DFT results

r2SCAN+D3(BJ) gives Cl substituting for S (next to 3 Sn) in TiSnS2Te2 (space group P3m1) (1 in 8) a length of lattice vector a of 3.702 Å, a unit cell dimension c of 13.00 Å, an average nearest-neighbor distance at the 3-coordinate dopant site of 2.821 Å and a per-atom volume change ΔV/V0 of 0.131 %.
r²SCAN predicts that Si(As) in trigonal In3NAsSb (space group P3m1, trigonal) (1 out of 4) (remark: doubtful) has a DOS near EF (about ±0.4 eV) of 0.217 states/eV per atom.
GGA-PBE gives a (0 1 0)-oriented monoclinic ordered Hf0.5Zr0.5O2 surface (space group P21/m, monoclinic) (d_slab = 7.1 Å) an IP of 5.78 eV.
WC predicts that a (11-20)-oriented hexagonal close-packed lutetium surface (d_slab = 5.2 Å) (remark: doubtful: it includes the strain energy of another functional's geometry) has a specific surface energy of 1.39 J/m2.
PBE+D3(BJ) gives Bi substituting for Te (next to 3 Mo) in WMoSe2Te2 (space group P3m1) (1 in 8) a length of lattice vector a of 3.383 Å, a unit cell dimension c of 13.23 Å, an average nearest-neighbor distance at the 3-coordinate dopant site of 2.865 Å and a per-atom volume change ΔV/V0 of 0.030 %.
GGA-PBEsol predicts that a (0001)-oriented hexagonal close-packed zirconium surface (d_slab = 12.8 Å) has a specific surface energy of 1.75 J/m2. In the lab, Zr (α (hcp), P63/mmc) shows a mean surface energy of 1.9 J/m².
GGA-PBE gives L12 Pd3Pt (space group Pm-3m, cubic) (remark: doubtful) a DOS near EF (about ±0.4 eV) of 1.609 states/eV per atom.
DFT-LDA predicts that the (11-20) surface of MnSiSb2 (space group P3m1) (8.1 Å film) (remark: doubtful: it includes the strain energy of another functional's geometry) has a specific surface energy of 0.42 J/m2.
PET-OMAD-S (machine-learned potential) gives B(i)^{0} in monoclinic zirconium trialuminide (ZrAl3) (space group C2/m, monoclinic) (Al-rich limit, 32-atom supercell) a formation enthalpy of 1.41 eV.
PBE+D2 gives the (0001) surface of rhombohedral Cu4Al intermetallic (space group R-3m, rhombohedral) (d_slab = 10.4 Å) (remark: doubtful) a DOS at the Fermi level of 0.375 states/eV per atom.
PBEsol+D3(BJ) gives the (110) surface of β-HgS (space group F-43m) (8.3 Å film) an electron affinity (EA) of 4.68 eV.
PW91 predicts that the (0 0 1) surface of rutile (titania) (d_slab = 4.4 Å) has a specific surface energy of 1.98 J/m2. Measurements on TiO2 (rutile, P42/mnm) find a mean surface energy of 2.2 J/m² (anhydrous surface).
PET-OMat-S (machine-learned potential) gives a (11-20)-oriented trigonal In3TeSeS surface (space group P3m1, trigonal) (d_slab = 6.2 Å) a specific surface energy of 0.19 J/m2.
HSE06@PBE predicts that the (0 0 1) surface of orthorhombic potassium sodium telluride (KNaTe) (space group Pnma, orthorhombic) (d_slab = 4.7 Å) has an IP of 3.69 eV.
GGA-PBE predicts that a (1 1 0)-oriented tetragonal HfNbCN surface (space group P4/mmm, tetragonal) (d_slab = 6.7 Å) has a work function of 3.01 eV.
r²SCAN predicts that Nb(Al)^{0} (site 1 of 5) in trigonal NbMoAl10 intermetallic (space group P312, trigonal) (36 atoms per supercell) has a DOS near EF (about ±0.4 eV) of 0.293 states/eV per atom.
PET-MAD-S 1.6 (machine-learned potential) gives an ultrathin sheet of Mg3Br5Cl (remark: doubtful: the cell and its end members may not have kept one structure) a mixing energy relative to isostructural MgCl2 and MgBr2 sheets of 1.410 meV atom⁻¹.
DFT-LDA gives Pt(Co) in B20 cobalt monosilicide (space group P213, cubic) (1 out of 16) a theoretical E_gap (HOMO-LUMO) of 0.000 eV.
PET-OMAD-S (machine-learned potential) gives the (11-20) surface of trigonal gallium aluminum nitride (GaAl2N3) (space group P-3m1, trigonal) (d_slab = 5.8 Å) a specific surface energy of 2.59 J/m2.
PBE+D3(BJ) gives Al(Zn) in monoclinic ordered Mg0.6Zn0.4O (space group C2/m, monoclinic) (1 out of 6) (remark: doubtful: it includes the strain energy of another functional's geometry) an energy of substitution of -1.01 eV.
PET-MAD-S 1.6 (machine-learned potential) gives orthorhombic tungsten molybdenum silicide (W2MoSi6) (space group C222, orthorhombic) a lowest zone-centre optic mode frequency (negative when imaginary) of 150.8 cm⁻¹.
MACE-MPA-0+D3(BJ) (machine-learned potential) gives tetragonal ordered Cd0.5Zn0.5Se (space group P-4m2, tetragonal) an atomic volume of 25.7 Å^3/atom.
GGA-PBEsol gives a sheet of GeIn2Te4 a DOS near EF (about ±0.4 eV) of 0.301 states/eV per atom.
PBE+D3(BJ) predicts that trigonal ordered Hf0.5Ti0.5S2 (space group P-3m1, trigonal) has a length of lattice vector a of 3.493 Å and a unit cell dimension c of 11.27 Å.
PET-OMat-S (machine-learned potential) gives Ni(Zn) in monoclinic Zn2Al5 intermetallic (space group C2/m, monoclinic) (1 out of 10) an energy of substitution of -0.75 eV.
r²SCAN predicts that Ag substituting for Li in Li (space group Im-3m) (1 in 54) has a DOS near EF (about ±0.4 eV) of 0.445 states/eV per atom.
GGA-PBE gives V(N)^{0} (site 2 of 4) in trigonal scandium indium nitride (Sc2InN3) (space group P-3m1, trigonal) (36 atoms per supercell) a mean outward NN displacement Δr around the defect of 0.025 Å and a maximum host-atom displacement of 0.056 Å.
HSE gives the (11-20) surface of trigonal calcium magnesium telluride (CaMgTe2) (space group P3m1, trigonal) (d_slab = 7.1 Å) an IP of 5.82 eV.
PET-MAD-S 1.6 (machine-learned potential) predicts that a sheet of HfZr3Sn4S8Se8 has a mixing energy relative to isostructural HfSnS2Se2 and ZrSnS2Se2 sheets of -0.411 meV atom⁻¹.
MACE-MPA-0 (machine-learned potential) predicts that HfZr4N5 (space group R-3m) has a formation energy from the elements of -1.76 eV/atom.
SevenNet-0+D3(BJ) (machine-learned potential) gives orthorhombic calcium lead hafnium oxide (CaPbHf2O6) (space group Pmm2, orthorhombic) a formation energy from the elements of -3.04 eV/atom.
PBE+D3(BJ) predicts that a (11-20) film of Sr2NF (about 8 Å thick ({110} on the underlying cubic axes), with H for the outermost F) has a theoretical lowest direct bandgap of 1.071 eV.